crystal	space group	case	theory	theoretical lowest direct bandgap [eV]
monoclinic Cd2 Mg2 Se3 Te1	C2, No. 5	-	HSE06 hybrid DFT	2.355
monoclinic Mg3 Te5 Zn2	Cm, No. 8	-	HSE06 hybrid DFT	2.797
triclinic Bi1 Pb2 Sb1 Te5	P1, No. 1	at the lattice parameters of Sn₂BiSbTe₅	HSE06 hybrid DFT	0.661
Mg2Hg3Te5	I-4m2	+1.6% biaxial strain in the (001) plane, other dimensions held	WC	0.401
ilmenite-type ZnGeO₃	-	[11̄00]–[0001] shear strain: +3%	DFT-LDA	2.694
rhombohedral Ag3 F7 Ge1	R3m, No. 160	-	HSE06 hybrid DFT	2.737
tetragonal perovskite SrZrO₃	-	-	DFT-LDA	3.729
HfPtS4	P1	at 6 GPa	r2SCAN0	2.035